Computed values

At the GGA-PBEsol level, monoclinic SnSr2O4 in P2_1/m (at 4 GPa) shows a lowest optical phonon at the zone centre (negative if imaginary) of -118.2 cm⁻¹, a mean electronic relative permittivity of 3.628 and a long-wavelength refractive index (mean over directions) of 1.905. At the HISS level, monoclinic CoBaS2O8 in C2/m shows a largest spin moment on one atom of 2.739 μB. At the LDA level, tetragonal GaCd2CuS4 in I-4 (remark: without LO-TO splitting) shows a top optical phonon of 355 cm-1. According to LDA, tetragonal Cu3Rh2 in I4/mmm (remark: doubtful) has a net moment of 0.00 μB/atom. At the GGA-PBEsol level, ZnInPS in R3m (remark: doubtful) shows a mean electronic relative permittivity of 8.501, a mean lattice thermal conductivity at 300 K of 16.48 W/(m K), a lattice thermal conductivity across the c axis at 300 K of 15.30 W/(m K), a lattice thermal conductivity along the c axis at 300 K of 18.84 W/(m K), a mean lattice thermal conductivity at 300 K with a single isotope of each element of 16.75 W/(m K) and a long-wavelength refractive index (mean over directions) of 2.916. At the PET-OMat-S (machine-learned potential) level, Ga5AlSb6 in C222 shows an energy of formation of -0.14 eV/atom. According to GGA-PBEsol, trigonal RuTaN2 in P321 (remark: without LO-TO splitting) has a top optical phonon of 660 cm-1. At the HSE level, AlMn2B2 MAB phase in Cmmm (+2% uniaxial strain along [100], other dimensions held) shows a net moment of 0.20 μB/atom.